{"compound": "tetragonal ScAuGaAl4", "space_group": "#123", "method": "PBEsol", "bulk modulus B0 [GPa]": 91}
{"compound": "trigonal ordered TiS0.4Se1.2Te0.4", "space_group": "#156", "method": "rVV10", "bulk modulus B0 [GPa]": 36}
{"compound": "tetragonal YZr2Au", "space_group": "#99", "method": "MACE-MPA-0 (machine-learned potential)", "bulk modulus B0 [GPa]": 77}
{"compound": "monoclinic Y2Co2RhSi", "space_group": "#12", "method": "PBEsol", "bulk modulus B0 [GPa]": 148}
{"compound": "trigonal Zn2OCl2", "space_group": "#164", "method": "rVV10", "bulk modulus B0 [GPa]": 45}
{"compound": "orthorhombic ordered Cs2AgP0.5As0.5", "space_group": "#38", "method": "PBEsol", "bulk modulus B0 [GPa]": 19}
{"compound": "orthorhombic GaAlPN", "space_group": "#25", "method": "PET-MAD-S 1.6 (machine-learned potential)", "bulk modulus B0 [GPa]": 124}
{"compound": "monoclinic ordered Cs0.5Rb0.5Ga0.5In0.5O2", "space_group": "#10", "method": "SevenNet-0 (machine-learned potential)", "bulk modulus B0 [GPa]": 89}
{"compound": "tetragonal TiAgGa", "space_group": "#129", "method": "PET-MAD-S 1.6 (machine-learned potential)", "bulk modulus B0 [GPa]": 100}
{"compound": "rhombohedral RbK4CuSb2", "space_group": "#166", "method": "PBEsol", "bulk modulus B0 [GPa]": 17}
{"compound": "tetragonal TaW3", "space_group": "#129", "method": "PBEsol", "bulk modulus B0 [GPa]": 293}
{"compound": "tetragonal KBO2", "space_group": "#122", "method": "PBEsol", "bulk modulus B0 [GPa]": 154}
{"compound": "monoclinic Zr2TiSnS6Se2", "space_group": "#8", "method": "rVV10", "bulk modulus B0 [GPa]": 36}
{"compound": "orthorhombic Mo2Sn3Pb", "space_group": "#42", "method": "PET-OMat-S (machine-learned potential)", "bulk modulus B0 [GPa]": 104}
{"compound": "orthorhombic AuIn4", "space_group": "#68", "method": "PET-OMat-S (machine-learned potential)", "bulk modulus B0 [GPa]": 43}
{"compound": "hexagonal ScAu5", "space_group": "#189", "method": "PBEsol", "bulk modulus B0 [GPa]": 153}